(101) surface of α-cristobalite SiO<sub>2</sub> with a single-silanol density of 4.9 nm⁻², adsorbed product of the step O-Zr(C5H5)(NMe2)2* + NH3 → O-Zr(C5H5)(NH2)(NMe2)* + HNMe2 (earlier: ZrCp(NMe2)3 binds at O-H and loses NMe2 as HNMe2), at a coverage of 0.61/nm²
functional: r²SCAN on r²SCAN+rVV10 geometries
remark: the product may have lower forms
E<sub>vac</sub>(with adsorbate) − E<sub>vac</sub>(without adsorbate): -0.70 eV

hydroxylated (0001) surface of α-Al<sub>2</sub>O<sub>3</sub> with a bridging OH density of 15.3 nm⁻², adsorbed product of the step O-H* + MgCp2 → O-Mg(C5H5)* + CpH, at a coverage of 0.73/nm²
functional: r²SCAN on r²SCAN+rVV10 geometries
remark: the product may have lower forms
E<sub>vac</sub>(with adsorbate) − E<sub>vac</sub>(without adsorbate): 0.78 eV

bare Si(100), with buckled dimers (p(2×2)), intact adsorbed EtOH, coverage 0.85 per nm²
functional: r²SCAN on r²SCAN+rVV10 geometries
E<sub>vac</sub>(with adsorbate) − E<sub>vac</sub>(without adsorbate): -0.92 eV

bare AlN(10-10), reacted HCl (split into Cl (on Al) and H (on N)), coverage 1.08 per nm²
functional: r²SCAN on r²SCAN+rVV10 geometries
remark: other products may be lower
E<sub>vac</sub>(with adsorbate) − E<sub>vac</sub>(without adsorbate): 0.58 eV